Computed values

Task: estimate the r2SCAN+D3(BJ) result for Ga3P2As (P3m1).
Answer: heat of formation -0.48 eV atom⁻¹

Task: estimate the SCAN result for NaZn4As3 (P4/mmm) (remark: doubtful: it includes the strain energy of another functional's geometry).
Answer: heat of formation -0.24 eV atom⁻¹

Q: What does PET-OMat-S (machine-learned potential) give for SnGe2Si3N8 (Pm)?
A: The heat of formation is -0.49 eV atom⁻¹.

Task: estimate the SevenNet-l3i5 (machine-learned potential) result for Hf3SnO8 (P-43m).
Answer: heat of formation -3.00 eV atom⁻¹